Substitutional indium (In_Si) in Si (charge 0, spin 1/2, about Cs symmetry, nucleus: Si with 3 Si at 2.33 to 2.35 Å and 1 In at 2.53 Å, 4.13 Å from the atom with the most spin, mean of 2 alike) was studied in HSE06 (remark: the cell is far too small for this state; the isotropic part lacks core polarization), where its principal ²⁹Si hyperfine value (smallest in size) equals 3.74 MHz, its principal ²⁹Si hyperfine value (middle in size) equals 4.17 MHz and its principal ²⁹Si hyperfine value (largest in size) equals -7.40 MHz. Within PBEsol, randomly distributed Si vacancies in NbSi2 [P6222] (3.2 per 100 lattice sites, or 5% of the Si sites) is found to have a density of 5.63 g/cm³ and a volume change from the perfect crystal with as many sites (uncertain by 0.5 points or more) of -0.3 %. Within DD-PBE0 on HSE06 geometries, hydrogen in an interstitial position (H_i) in monoclinic HfO2 [P21/c] (charge 0, spin 1/2, about C1 symmetry, nucleus: Hf with 7 O at 2.04 to 2.25 Å, 4.29 Å from the atom with the most spin) (remark: this charge is never the stable one; the isotropic part lacks core polarization) is found to have an isotropic ¹⁷⁷Hf hyperfine coupling a of 15.7 MHz and an axial ¹⁷⁷Hf hyperfine coupling b (A∥ = a + 2b) of 1.13 MHz. An O atom (bonded to 1 In, 1 Ga and 2 Zn; 3.62 Å from the defect) at an O vacancy holding one H (charge -1; as H on metal; the missing O was bonded to 1 In, 1 Ga and 2 Zn; nearest metals Ga at 1.7 Å, Zn at 2.0 Å, Zn at 2.4 Å, In at 3.1 Å and Ga at 3.2 Å) in InGaZnO4 with an amorphous structure was studied in r2SCAN (remark: such values missed their lab check; a learned potential made the glass; it may ionize in a larger cell; metals trap two of the electrons, and in HSE06 such forms are almost never as stable as charge +1), where its quadrupole coupling C_Q of ¹⁷O equals 2.79 MHz and its field-gradient asymmetry η equals 0.21.